Computed values

Al substituting for Ti at the (101) twin boundary in C54 TiSi2, one solute atom per 0.80 nm², with a the shortest axis and c the longest by DFT-PBEsol (remark: not checked against measurements) → E_seg,min (from a substitutional site in bulk TiSi2, negative if bound) -0.21 eV